compound & space group & theory & volume [Å³/atom] \\
\hline
GePtSm & Pnma, No. 62 & DFT (r2SCAN) & 20.2 \\
Zn$_{11}$Zr$_{3}$ & Immm, No. 71 & DFT (r2SCAN) & 15.8 \\